Calculated properties

Ti2VZn (#131)
functional: r2SCAN
calculated band gap: 0.0 eV

CTa3Ti (#11)
functional: r2SCAN
remark: the magnetic order is undecided
max. atomic moment: 0.61 Bohr magnetons
magnetisation μ0M: 0.00 T
magnitude of the spin polarisation P at the Fermi energy: 0.00 %
energy advantage of parallel spin alignment over the best alternative arrangement: -3 meV per magnetic atom

V6WY (#2)
functional: r2SCAN
max. atomic moment: 1.72 Bohr magnetons
magnetisation μ0M: 0.00 T
magnitude of the spin polarisation P at the Fermi energy: 0.00 %

Cu4HfO4 (P-3m1)
functional: r2SCAN
calculated band gap: 0.0 eV

Mn2Pd6B (P4/mmm), (110) surface
functional: r2SCAN
surface energy: 1.6 J/m^2

CuCo2FeO5 (C2/m)
functional: r²SCAN+U
max. atomic moment: 3.91 Bohr magnetons
magnetisation μ0M: 0.00 T
energy advantage of parallel spin alignment over the best alternative arrangement: -84 meV per magnetic atom

Ir13Mn3 (#166)
functional: r2SCAN
spin-spiral stabilization energy relative to the most stable collinear configuration: 0.0 meV per magnetic atom
spin-spiral twist rate q: 0 ° per nm
spin-spiral turn angle between the closest neighbors that turn, measured from collinear alignment: 0.00 °

La3AgO5 (C2/m)
functional: r2SCAN
average volume per atom: 18 Å3/atom

FeCoRhSbAs4 (P21/c)
functional: r²SCAN+rVV10
magnetic moment: 0.0 μ_B/atom

CoSn-type iron monostannide, (0001) surface plane
functional: r2SCAN
surface energy: 1.0 J/m^2

F2NbTe (#123)
functional: r²SCAN+rVV10
remark: the magnetic order is undecided
magnetic moment: 0.2 μ_B/atom

F6InSiTl (#42)
functional: r²SCAN+rVV10
average volume per atom: 16 Å3/atom

AgO5PRu (#15)
functional: HSE06+D3
max. atomic moment: 0.89 Bohr magnetons
magnetisation μ0M: 0.00 T

Ba3P4Sb2 (#4)
functional: r2SCAN
average volume per atom: 31 Å3/atom

HfGe3 (Pmma)
functional: r2SCAN
ΔHf: -0.1 eV/atom

diiridium trioxide (#6)
functional: r2SCAN
ΔHf: -0.8 eV/atom